Simulation summary

F14K4Sb2Sn (P-1) | r2SCAN | formation energy: -2.85 eV/atom
NScTi2 (Cmmm) | r2SCAN | mean Bader basin volume (Sc): 12.3 Å³ | mean Bader basin volume (Ti): 17.7 Å³ | mean Bader basin volume (N): 12.8 Å³
Ge2MgNd2 (P4/mbm) | r2SCAN | colour CIELAB (L*): 75 | colour CIELAB (a*): -1 | colour CIELAB (b*): 0.00 | colour CIELAB (C*): 1
Ga2La (P6/mmm) | r2SCAN | elastic constant (C11): 167 GPa | elastic constant (C12): 39.0 GPa | elastic constant (C13): 34.8 GPa | elastic constant (C33): 116 GPa | elastic constant (C44): 56.8 GPa
Pb4GeTe5 (I4) | HSE06 | theoretical least direct gap: 1.21 eV | theoretical band gap with spin-orbit coupling: 0.40 eV | theoretical least direct gap with spin-orbit coupling: 0.40 eV
C8La (P6/mmm) | r2SCAN | formation energy: -0.08 eV/atom
C12H14AgN3O3S (Pc) | r2SCAN+rVV10 | hole mass (at 5° from c): 2.1 m_e | hole mass (at 5° from the normal to the bc plane): 6.4 m_e
Sc2NiIr3Si4 (P-4m2) | r2SCAN | interband ε2 (0.5 eV): 68 | interband ε2 (0.75 eV): 68 | interband ε2 (1 eV): 40 | interband ε2 (1.25 eV): 33 | interband ε2 (1.5 eV): 25 | interband ε2 (2 eV): 12
C14H9BrN2 (P21) | r2SCAN+rVV10 | elastic constant (C46): 4.8 GPa
Cl6GaLiNp (P42nm) | r2SCAN+U | mean Bader charge (Li): 0.93 e | mean Bader charge (Ga): 0.79 e | mean Bader charge (Np): 2.36 e | mean Bader charge (Cl): -0.68 e
C4H14CoN2O6P2 (C2/c) | r2SCAN+rVV10 | shear modulus: 6.4 GPa | Young's modulus: 17.6 GPa | Poisson ratio: 0.37 | density: 1.92 g/cm³ | hydrostatic bulk modulus: 21.0 GPa | universal anisotropy index: 6.1
BiMoNaO8Re (I-4) | r2SCAN+U | electron mass (in the ab plane): 3.9 m_e | electron mass (along c): 7.5 m_e
EuO3Se (Pnma) | r2SCAN | energy above hull: 39 meV/atom | cohesive energy: 4.64 eV/atom | density: 6.23 g/cm³
Ba6Fe8S15 (I4/m) | r2SCAN | mean electron effective mass: 5.70 m_e
Al4Au3PtSr2 (P-4m2) | r2SCAN | shear modulus: 27.6 GPa | Young's modulus: 74.9 GPa | Poisson ratio: 0.35 | density: 8.51 g/cm³ | hydrostatic bulk modulus: 85.4 GPa | universal anisotropy index: 0.73
ScMgIrPt (F-43m) | r2SCAN | states at the Fermi level per eV per atom of its element (Sc 3d): 0.24 | states at the Fermi level per eV per atom of its element (Ir 5d): 0.19 | states at the Fermi level per eV per atom of its element (Pt 5d): 0.22
InP2Rb3 (P-1) | r2SCAN+rVV10 shifted to the HSE06 gap | refractive index at long wavelengths: 2.47 | electronic permittivity: 6.11 | refractive index at 589 nm: 2.78 | birefringence at long wavelengths: 0.278 | birefringence at 589 nm: 0.524 | onset of direct absorption at 1 per μm: 1.43 eV
Ba3Fe2TeO9 (P63mc) | r2SCAN+U | formation energy: -2.33 eV/atom
Ag3CuRa2S8Sn2 (P1) | r2SCAN+rVV10 | mean Bader basin volume (Ag): 22.3 Å³ | mean Bader basin volume (Ra): 30.3 Å³ | mean Bader basin volume (Cu): 16.2 Å³ | mean Bader basin volume (Sn): 17.5 Å³ | mean Bader basin volume (S): 28.4 Å³
MgNiSrZn2 (Imm2) | r2SCAN | mean Bader charge (Sr): 1.33 e | mean Bader charge (Mg): 1.38 e | mean Bader charge (Ni): -1.26 e | mean Bader charge (Zn): -0.73 e
Ba2LaO6Re (Fm-3m) | r2SCAN | colour CIELAB (L*): 44 | colour CIELAB (a*): 0.00 | colour CIELAB (b*): -7 | colour CIELAB (C*): 7
PdPtAgBi (F-43m) | r2SCAN | interband ε2 (0.5 eV): 17 | interband ε2 (0.75 eV): 49 | interband ε2 (1 eV): 54 | interband ε2 (1.25 eV): 18 | interband ε2 (1.5 eV): 8.2 | interband ε2 (2 eV): 16
CaCu5-type YFe5 (P6/mmm) | r2SCAN | reflectance (450 nm): 51 % | reflectance (550 nm): 53 % | reflectance (633 nm): 56 % | reflectance (650 nm): 57 %
RhSi3Y2 (P63/mmc) | r2SCAN | interband ε2 (0.5 eV): 32 | interband ε2 (0.75 eV): 34 | interband ε2 (1 eV): 21 | interband ε2 (1.25 eV): 17 | interband ε2 (1.5 eV): 20 | interband ε2 (2 eV): 21
CaMn2O6S2Sr4 (P-4m2) | r2SCAN | formation energy: -2.58 eV/atom
MnN4Sr4 (Pnma) | HSE06 | theoretical least direct gap: 1.86 eV
AgNi2S4V (P-42m) | HSE06 | sizes of the largest moments within atomic spheres (Ni): 0.93 μB | sizes of the largest moments within atomic spheres (V): 0.28 μB
BaBiAlO4 (P21/m) | r2SCAN shifted to the HSE06 gap | refractive index at 589 nm (along b): 1.93 | refractive index at 589 nm (at 29° from a): 1.94 | refractive index at 589 nm (at 54° from c): 1.98
AlN4Ta3 (Pm-3m) | r2SCAN | permittivity at 633 nm (ε1): -26 | permittivity at 633 nm (ε2): 5.1
Br2I4NiTl2 (C2/m) | HSE06 | theoretical band gap: 0.00 eV
BiIn5 (C2/m) | r2SCAN | volume: 28.1 Å³/atom
La3PSe2 (Immm) | r2SCAN+rVV10 | mean Bader basin volume (La): 23.1 Å³ | mean Bader basin volume (P): 32.6 Å³ | mean Bader basin volume (Se): 33.0 Å³